Task: estimate the ωB97X-D3(BJ) result for the transition state of the gas-phase silylation Rh(C2H4)2(acac) + Si2H6 → Rh(C2H4)2(SiH3) + SiH3OC(CH3)(CHC(CH3)(O)) (singlet path, step 1 of 2; acac: acetylacetonate).
Answer: silicon–oxygen distance for the bond that the reaction forms 2.87 Å and Mayer bond order for the silicon–oxygen bond established in the course of the reaction 0.00

Q: What does B3LYP-D4/C-PCM give for the second intermediate in the aqueous cleavage of the Si-O bond of SiH2(OSiH3)-OSiH3 (a cluster model of hydrogen silsesquioxane) by water (3 further explicit waters, in pure water, associative path; at this point: adduct)?
A: The d(Si–O) for the bond to the leaving group is 1.890 Å.